DFT results

## Co4FeSi3 in Cmmm
DFT (PBEsol) results
remark: doubtful: the cell and its end members may not have kept one structure
ΔH_mix relative to Fe5Si3 (Cmmm) and Co5Si3 (Cmmm): 20.09 meV atom⁻¹